First-principles data

At the r²SCAN+U ΔSCF, scaled to measurement level, tetragonal Ca3F10Rb4 in I4/mmm shows an estimated position of the lowest-energy 4f–5d absorption of divalent europium of 2.98 eV.
At the r²SCAN+U ΔSCF, scaled to measurement level, trigonal CaLi2O2 in P-3m1 shows an estimated position of the lowest-energy 4f–5d absorption of divalent europium of 2.01 eV.